At the HSE06 with spin-orbit coupling where it matters, at 300 K level, In3AsSe2S in Cm (carriers: holes) shows a hole density-of-states effective mass (HSE06) of 1.76 m_e.

According to r2SCAN+U, Mg6 Mn1 O8 Zn1 in No. 123 has a ρ of 4.25 g/cm³ and an energy above the lowest-energy combination of other phases of 26 meV per atom.

According to the Boltzmann equation for a metal (r2SCAN, scaled by Ziman's formula, with PBEsol's spin-orbit correction), C3 Mo2 Ta2 in No. 12 has a r2SCAN Ziman electron-phonon resistivity at 77 K, SOC-corrected where applicable of 6.89 micro-ohm cm.

At the r2SCAN+rVV10 level, Cu3 K2 S5 U1 in No. 63 shows a ΔE_f of -1.1 eV per atom.

According to r²SCAN, Nb5 Si4 in No. 92 has a bulk elastic modulus of 195 GPa.

At the PBEsol level, As1 C1 Zr2 in No. 194 shows an elastic shear modulus of 82 GPa and a modulus of elasticity of 214 GPa.

According to HSE06 with independent particles, wurtzite magnesium telluride in No. 186 (wavelength: 193) has a linear absorption coefficient at a wavelength of 193 nm from HSE06 hybrid-functional bands of 140.92 per μm, an independent-particle optical dielectric constant from the HSE06 band structure of 5.00 and a HSE06 Abbe number of 13.6.

According to r²SCAN, Ba4InO in Cmcm (remark: only rough, in a semimetal) has a plasma frequency anisotropy ω_p,mid/ω_p,max along the principal axes of 0.91.